Simulation summary

Formula & Space group & Functional & Remark & Result \\
\hline
orthorhombic Mg5In6Al & Immm & r²SCAN & - & energy width ΔE of the hyperbolic window 0.00 eV; mean interband ε″ (800–2500 nm) 44 \\
triclinic TlMnPdCl6 & P1 & r2SCAN+U+rVV10 & - & effective DOS N_v (T = 300 K) 8.4e+19 cm⁻³; separation of the two highest valence bands in the VBM spin channel 0.10 eV; energy separation between the spin-up and spin-down valence-band maxima 0.11 eV \\
triclinic C12H24MgO2 & P-1 & r2SCAN+rVV10 & - & bulk modulus B_0 13 GPa \\
monoclinic NaNd2OsO6 & P21/c & HSE06 & 4f levels left out & calculated smallest direct band-gap energy E_g,dir 2.76 eV \\